Calculated properties

HfPt$_2$Si in Cmcm (compare: mixture) was studied in BEEF-vdW, where its BEEF-vdW formation energy equals -0.973 eV/atom, its standard deviation σ$_{BEEF}$ of the formation energy E$_f$ equals 0.156 eV/atom, its spread in the energy relative to the mixture of competing phases equals 32 meV per atom and its share of ensemble functionals that energetically favor it over the mixture of competing phases equals 20 %.